Computed values

Calculations on hafnium bismuth arsenide (Hf2BiAs) (space group R-3m) with r²SCAN yield a volume per atom of 22.7 Å³ per atom.
With HSE06, we obtain for intermetallic Hf2NbGa (space group Cmcm) a volume per atom of 19.1 Å³ per atom.
With LDA, we obtain for ScPtCuTl (space group F-43m) a volume per atom of 16.5 Å³ per atom.
With PBEsol, we obtain for BeTl2GeTe4 (space group Fmm2) a volume per atom of 27.9 Å³ per atom.
Calculations on barium bismuth oxide (Ba3Bi2O7) (space group I4/mmm) with PBEsol yield a volume per atom of 17.4 Å³ per atom.
Calculations on AgO2F (space group C2221) with SCAN+rVV10 yield a volume per atom of 12.4 Å³ per atom.
With PBEsol, we obtain for intermetallic Mn3Ni2 (space group P4/mmm) (remark: doubtful) a volume per atom of 11.6 Å³ per atom.
With r²SCAN, we obtain for lithium mercury thallium telluride (LiHg2TlTe4) (space group I-42m) a volume per atom of 34.9 Å³ per atom.